The (100) face of PdAu<sub>4</sub>In intermetallic (C2/m, No. 12) (4.3 Å slab) was studied in DFT-PBEsol (remark: doubtful), where its density of electronic states g(E) within roughly 0.2 eV on either side of the Fermi level equals 0.343 states/eV per atom.